Simulation summary

Task: estimate the DFT (LDA) result for CoRuPt2Ni4Si8 [Cm] (remark: doubtful: it includes the strain energy of another functional's geometry).
Answer: energy of mixing from CoPtNi2Si4 and RuPtNi2Si4 in the Pm structure 12.23 meV/atom